r²SCAN-D4//ωB97X-D3(BJ) run on gaseous Zn(NCO), name: (isocyanato)zinc (remark: not checked against measurements) finished: vertical ionization energy = 9.30 eV, adiabatic ionization energy = 9.03 eV, vertical electron affinity = 1.92 eV, adiabatic electron affinity = 2.14 eV, anion vertical detachment energy = 2.66 eV
CCSD(T)//ωB97X-D3(BJ) run on RuCl2(CO)⁻ + CO⁺ ion-pair channel of gas-phase RuCl2(CO)2 under electron impact (remark: not checked against measurements) finished: thermochemical threshold energy at 0 K = 12.30 eV
DFT-r2SCAN run on VN (space group P-6m2), Ru migration by the interstitial mechanism finished: Bader charge of Ru (at the transition state) = 0.17 e, magnetic moment of Ru (at the transition state) = 0.0 μB, relaxation volume (at the transition state) = 23.3 Å³, shortest Ru-N distance (at the transition state) = 1.81 Å, shortest Ru-V distance (at the transition state) = 2.03 Å
LAK + Landauer transport run on Σ55 (9-52)[11-2] symmetric tilt grain boundary in bcc Mo (remark: the same calculation in r2SCAN missed its lab check) finished: specific resistance = 1.06 fΩ m², mean electron reflection probability = 55.2 %, Landauer conductance per area = 0.5196 ×10¹⁵ S/m²